Calculated properties

Nb2TaN3 (space group R32), (10-10) surface, 8.9 Å thin film | DFT (PBE) | work function: 4.17 eV
FeCoNi (space group Imm2), (010) surface, 5.3 Å film | DFT (PBE) | work function: 4.26 eV
alpha-tungsten diphosphide, (100) surface, 14.8 Å thin film | PBE+rVV10L | work function: 4.66 eV
NbTiBa2S6 (space group P-3m1), (10-10) surface, 11.5 Å thin film | DFT (PBE) | work function: 3.42 eV
FeB-type TiSi (space group Pnma), (100) surface, 16.1 Å film | DFT (PBE) | work function: 2.92 eV
iron (space group Fm-3m), (111) surface, 7.9 Å thin film | DFT-LDA (remark: doubtful) | work function: 5.27 eV; vs experiment: Fe (bcc, Im-3m): work function 4.81 eV (single crystal, (111) face, photoemission)
NiAs-type SnAu, (10-10) surface, 15.0 Å thin film | PBEsol+D3(BJ) | work function: 4.27 eV
Hf5CN4 (space group I4/m), (001) surface, 6.8 Å thin film | DFT (PBE) | work function: 2.43 eV